Fe$_5$SiB$_2$ (I4/mcm, No. 140) by DFT (r2SCAN) → 1D u$_{rms}$(Fe) at 0 K 0.038 angstrom, 1D u$_{rms}$(Si) at 0 K 0.044 angstrom, 1D u$_{rms}$(B) at 0 K 0.057 angstrom
Li$_2$O$_2$ (P-6m2, No. 187) by DFT (r2SCAN) → 1D u$_{rms}$(Li) at 298 K 0.115 angstrom, 1D u$_{rms}$(O) at 298 K 0.095 angstrom